Calculated properties

Formula, Case, Functional, Remark, Result
the reaction Ru(cyclo[C(C(CH3)2)CHCHC(CH3)CHCH])(chd)* → Ru(chd)* + cyclo[C(C(CH3)2)CHCHC(CH3)CHCH]* on Ru(10-11), "chd: 1,3-cyclohexadiene", optB88-vdW//rev-vdW-DF2, "this method puts whole depositions too far uphill; an adsorbate's ring lies on the surface, and has nearly left its metal", reaction energy at infinite separation of the adsorbed species -0.47 eV
"HCl* → Cl* + H* on mixed Al/Rh-terminated RhAl(110), O-precovered at 8.9 per nm²", 1.01 nm² cell, RPBE//rev-vdW-DF2, "not checked against measurements; the surface itself rearranges; an adsorbed state may be short-lived; only a state on top of the layer, and a chemisorbed one may have been missed; may include a further rebuilding of the surface", reaction energy at infinite separation of the adsorbed species -1.12 eV
"Me-amd loss from adsorbed Al(Me-amd)(C2H5)2 on Al-terminated Ni2Al3(10-11), giving adsorbed Al(C2H5)2 and adsorbed Me-amd", "Me-amd: N,N'-dimethylacetamidinate", r²SCAN+rVV10//rev-vdW-DF2, this method puts whole depositions too far uphill, reaction energy at infinite separation of the adsorbed species -0.30 eV
reaction Rh(CH2CHCH2)3* + H* → Rh(CH2CHCH2)2* + CH3CHCH2* on the Rh(111) surface, -, RPBE//rev-vdW-DF2, this method puts whole depositions too far uphill, reaction energy at infinite separation of the adsorbed species -1.69 eV
the reaction Al(CH3)(Cp)* → Al(Cp)* + CH3* on Al/Ru-terminated RuAl(110), -, rev-vdW-DF2, "this method puts whole depositions too far uphill; an adsorbate's ring lies on the surface, and has nearly left its metal", reaction energy at infinite separation of the adsorbed species 0.32 eV
reaction CH2CH(CH2)O* + O* → CH2CH(CH)O* + OH* on the Ir(100) surface, -, r²SCAN+rVV10//rev-vdW-DF2, not checked against measurements, reaction energy at infinite separation of the adsorbed species -0.18 eV
dissociation of adsorbed CHCHCCHCHCC into adsorbed CHCHCCHCH and C2 on the Al-terminated NiAl(100) surface, -, rev-vdW-DF2, not checked against measurements, reaction energy at infinite separation of the adsorbed species -0.25 eV
"hydroxyl-terminated α-Al2O3(0001), 15.3 bridging OH per nm²", "reaction O-H* + O-ZrCl3* → (O)2ZrCl2* + HCl (later ligand exchange; following O-H* + ZrCl4 → O-ZrCl3* + HCl; the grafted Zr is bonded to one O and two OH of the surface), 1.37 nm² cell", RPBE//r²SCAN+rVV10, not checked against measurements, reaction energy to separated products at the most favorable site found 0.99 eV
the reaction cyclo[CH(SiH3)CHCHCHCH]* → (Cp)* + SiH3* on Si-terminated HfSi(210) (axes b < c < a), -, RPBE//rev-vdW-DF2, not checked against measurements, reaction energy at infinite separation of the adsorbed species -0.63 eV
a-ZnSnO3, "reaction Sn-O + HF → Sn-F + H-O of one molecule with one Sn-O bond, at one 2 Å bond picked for a low transition state, with the attacked Sn bonded to 5 O, and the leaving O to 2 Sn and 1 Zn at angles of 126° and 132° to the bond", r²SCAN on r²SCAN+rVV10 geometries, the same calculation in r2SCAN+rVV10 missed its lab check on reaction energies; a learned potential made the glass; the search is unsure in glasses with a metal; the molecule falls apart with no barrier; the attacked bond doesn't fully break, "energy change on reaction, starting from the free gas and the gas-free glass (negative when favoured) -0.04 eV"
mono-Cl-terminated Si(100)-(2×1) (one Cl bonded to each dimer atom), "etch step F(g) → F (on the site's own Si), with the surface's Si-Si (the named bond) parted (the first reaction of F• near the Si-Si back bond of (*Si)2SiCl2; once the site has reacted with 1 Cl2), 1.18 nm² cell", RPBE//r²SCAN+rVV10, not checked against measurements; includes the strain of a crowded layer; its electronic state is in doubt, ΔE from the separated reactants to the product -4.03 eV
the reaction SiCH3* + H* → CH4* + Si* on Si-terminated tetragonal MoSi2(112) precovered with 14.5 O per nm², 1.24 nm² cell, rev-vdW-DF2, "not checked against measurements; the surface itself rearranges; the layer rearranges into a higher form than its reference, and a lower one may exist; the layer has a lower arrangement that the search missed; may include a further rebuilding of the surface", reaction energy at infinite separation of the adsorbed species 0.12 eV
reaction Mo(HN(CH3)2)(N(CH3)2)2(NH2)* → Mo(N(CH3)2)2(NH2)* + HN(CH3)2* on Mo/N-terminated β-Mo2N(001), -, RPBE//rev-vdW-DF2, this method puts whole depositions too far uphill, reaction energy at infinite separation of the adsorbed species -0.88 eV
"surface reaction SiH3Cl* → SiH3* + Cl* over PtSi(011), Si-terminated, axes b < a < c, with a preadsorbed Si density of 15.8 per nm²", 1.58 nm² cell, optB88-vdW//rev-vdW-DF2, not checked against measurements; the surface itself rearranges; the layer rearranges into a lower form than its reference; the search may have missed a lower arrangement of the layer, reaction energy at infinite separation of the adsorbed species -1.48 eV
hydrogenated a-SiCN containing 21 atom % H (Si46N32C26H28 supercell), "reaction Si-N + HCl → Si-Cl + H-N of one molecule with one Si-N bond, at one 1.73 Å bond picked as typical, with the attacked Si bonded to 2 N and 2 C, and the leaving N to 3 Si at angles of 121° and 122° to the bond", PBE0-D3(BJ) on r²SCAN+rVV10 geometries, the same calculation in r2SCAN+rVV10 missed its lab check on reaction energies; the glass is a bond-switching model; this glass's gap and easiest reactions may be those of defects; the attacked bond doesn't fully break, "energy change on reaction, starting from the free gas and the gas-free glass (negative when favoured) 1.38 eV"
LiF (100), "ligand transfer F* + BF2Cl → Cl* + BF3, which hands Cl to a top Li atom (originally bonded to 5 F), 1.18 nm² cell", RPBE//r²SCAN+rVV10, not checked against measurements; the product has a lower form, energy of reaction between the separated reactants and the separated products 0.98 eV; desorption energy of the gaseous reaction product 0.09 eV
"diamond(111):H, one H on each outermost C", "etch step (*C)3CH + F(g) → (*C)3C• + HF(g) (F• taking H), 0.88 nm² cell", HSE06-D3(BJ)//r²SCAN+rVV10 with a ωB97M-V cluster correction, not checked against measurements, "energy of reaction between the separated reactants and the separated products -1.41 eV; ΔE from separated reactants to adsorbed products, prior to desorption -1.79 eV; desorption energy of the gaseous reaction product 0.38 eV"
amorphous SiOCN with 11% H (modelled as Si40O40N18C10H14), "reaction Si-O + CH3OH → Si-OCH3 + H-O of one molecule with one Si-O bond, at one 1.62 Å bond picked as typical, with the attacked Si bonded to 2 O and 2 N, and the leaving O to 2 Si at an angle of 130° to the bond", r²SCAN on r²SCAN+rVV10 geometries, the same calculation in r2SCAN+rVV10 missed its lab check on reaction energies; the glass is a bond-switching model, "energy change on reaction, starting from the free gas and the gas-free glass (negative when favoured) 1.60 eV"
"hydroxylated anatase TiO2(001), with 4.7 terminal OH per nm²", "reaction O-H* + SiH(NMe2)3 → O-SiH(NMe2)2* + HNMe2 (first ligand exchange), 1.28 nm² cell", rev-vdW-DF2//r²SCAN+rVV10, not checked against measurements, "E(separated products) − E(separated reactants) -0.96 eV; reaction energy ΔE, separated reactants → separated products, at the most favorable site found -1.06 eV; energy of the adsorbed products relative to the separated reactants, before desorption -1.03 eV; energy cost of desorbing the gaseous product from the surface 0.06 eV"
the reaction CH3OH* → CH3* + OH* on Mo(321) precovered with 6.3 I per nm², 1.11 nm² cell, RPBE//rev-vdW-DF2, not checked against measurements, reaction energy at infinite separation of the adsorbed species -1.08 eV
"elementary step CCCC(CF2)O* → CCCC(CF)O* + F* on the Al/Cu-terminated η2-CuAl(001) surface, with cell axes ordered b < c < a", -, RPBE//rev-vdW-DF2, not checked against measurements; the surface itself rearranges, reaction energy at infinite separation of the adsorbed species -1.53 eV
amorphous InGaZnO4, "reaction In-O + HCl → In-Cl + H-O of one molecule with one In-O bond, mean over 3 typical bonds", rev-vdW-DF2 on r²SCAN+rVV10 geometries, the same calculation in r2SCAN+rVV10 missed its lab check on reaction energies; a learned potential made the glass; the search is unsure in glasses with a metal; at some sites the attacked bond doesn't fully break, "energy change on reaction, starting from the free gas and the gas-free glass (negative when favoured) 1.15 eV"
reaction C6H6* → cyclo[CCHCHCHCHCH]* + H* on Si-terminated Mo3Si(110) precovered with 17.7 Si per nm², 1.35 nm² cell, RPBE//rev-vdW-DF2, not checked against measurements; the surface itself rearranges; the layer rearranges into a lower form than its reference; the search may have missed a lower arrangement of the layer, reaction energy at infinite separation of the adsorbed species -0.37 eV
W(C2H5)F* → WF* + C2H5* on W(110), -, rev-vdW-DF2, this method puts whole depositions too far uphill, reaction energy at infinite separation of the adsorbed species -0.07 eV